DFT results

r2SCAN+rVV10//rev-vdW-DF2 gives an adlayer of CH3C on Ru(0001) (1.02 nm² cell) a mean energy of formation per adsorbate from CH₄(g) and H₂(g) at 9.8 per nm² of 1.35 eV, a mean energy of formation per adsorbate from CH₄(g) and H₂(g) at 10.8 per nm² of 1.56 eV and a mean energy of formation per adsorbate from CH₄(g) and H₂(g) at 11.8 per nm² of 1.78 eV.

RPBE//rev-vdW-DF2 predicts that the (CH₃)₃CN/MoSi₂(110) adlayer (tetragonal, Mo/Si-terminated substrate) (1.61 nm² cell) (remark: not checked against measurements) has a ΔE_f per adsorbate at θ = 0.6 nm⁻² (ref. CH₄(g), NH₃(g), H₂(g)) of 3.13 eV, a ΔE_f per adsorbate at θ = 1.2 nm⁻² (ref. CH₄(g), NH₃(g), H₂(g)) of 3.17 eV, a ΔE_f per adsorbate at θ = 1.9 nm⁻² (ref. CH₄(g), NH₃(g), H₂(g)) of 3.22 eV, a ΔE_f per adsorbate at θ = 2.5 nm⁻² (ref. CH₄(g), NH₃(g), H₂(g)) of 3.55 eV and a ΔE_f per adsorbate at θ = 3.1 nm⁻² (ref. CH₄(g), NH₃(g), H₂(g)) of 3.88 eV.